Task: estimate the r²SCAN result for D022 zirconium trialuminide.
Answer: reflectance (450 nm) 53 %, reflectance (550 nm) 51 %, reflectance (633 nm) 46 % and reflectance (650 nm) 46 %